DFT results

[r2SCAN meta-GGA] O-vacancy defect near the interface of an amorphous Al2O3 film on amorphous InGaZnO4, 5.1 Å into the amorphous Al2O3 from interface 2, total charge +2, reaction: H in the O vacancy + H on a nearby anion → the vacancy + H2 (remark: one path at one site in one model; the products have a lower arrangement; not checked against measurements): barrier height for the reverse reaction = 0.10 eV, EFS − EIS = 0.88 eV
[transition-state theory with Eckart tunneling on ωB97M-V//ωB97X-D3(BJ) (ωB97X-V for some structures)] gas-phase reaction MoOF4 + SiH3NHSiH3 → MoO(N(SiH3)2)F3 + HF, second reactant: a molecular model of an imide bridge; surface modeled: silicon nitride (remark: not checked against measurements): log10 of the high-pressure-limit rate constant (cm³ molecule⁻¹ s⁻¹) at 100 °C = -21.7, log10 of the high-pressure-limit rate constant (cm³ molecule⁻¹ s⁻¹) at 200 °C = -20.4, log10 of the high-pressure-limit rate constant (cm³ molecule⁻¹ s⁻¹) at 300 °C = -19.4, log10 of the high-pressure-limit rate constant (cm³ molecule⁻¹ s⁻¹) at 400 °C = -18.8
[r2SCAN+rVV10] O2 on the (101) surface of α-cristobalite SiO2 carrying 4.9 Si–CH3 groups per nm², coverage 0.61 per nm², reacted: CH3O2 (with CH3 from the surface, on Si) (remark: not checked against measurements; other products may be lower): reaction energy for chemisorption from the gas, with reaction at the surface (negative = exothermic) = -1.64 eV
[RPBE on r2SCAN geometries] cubic scandium trialuminide (Al3Sc) [Pm-3m], Si diffusion via vacancies, on Al's site, paired with a vacancy of Al, rich limits set by the pure elements or spontaneous vacancies, ignoring other compounds (remark: the same calculation in r2SCAN missed its lab check; diffusion in real samples may be far faster): Al-rich activation energy for diffusion via equilibrium vacancies = 2.19 eV, Sc-rich activation energy for diffusion via equilibrium vacancies = 1.60 eV
[PBE0-D3(BJ)] gas-phase reaction Al(N(CH3)2)(CH3)2 → Al(CH3) + N(CH3)3 (remark: not checked against measurements): enthalpy of reaction at 298 K = 257.3 kJ/mol, entropy change on reaction at a temperature of 298 K and a pressure of 1 bar = 124 J/(mol K)
[optB86b-vdW on r2SCAN geometries] Ti3SiC2 [P63/mmc], W migration by the vacancy mechanism, on Si's site, paired with a vacancy of Si (remark: the same calculation in r2SCAN missed its lab check; diffusion in real samples may be far faster): Ea for diffusion, equilibrium cv, vs. bulk Si = 3.28 eV
[rev-vdW-DF2] formation of 2 OH* from H2O* and O* on the Co/Si-terminated (100) facet of CoSi (remark: not checked against measurements): reaction energy with each species adsorbed separately = -0.58 eV
[rev-vdW-DF2] formation of Al(CH3CH(CH2)CH3)Cl* and CH3CH(CH2)CH3* from Al(CH3CH(CH2)CH3)2Cl* on the Al3Ti(110) slab terminated by Al atoms (remark: the saddle has no imaginary mode on a rigid slab): Al-C separation at the saddle point for the dissociating bond = 2.33 Å, net adsorbate charge at the transition state from Bader analysis = -1.00 e, ZPE correction to Ea,fwd = 0.01 eV